DFT-PBEsol run on BaSrNiWO6 (F-43m), +1.6% uniaxial strain along [001], other dimensions held finished: largest atomic spin magnetic moment = 1.581 μB, E(ε) − E(0) = 2.058 meV per atom, uniaxial stress (+ tensile, − compressive) = 3.584 GPa
DFT-PBEsol run on Rb2DyCuCl6 (Fm-3m) finished: largest atomic spin magnetic moment = 4.661 μB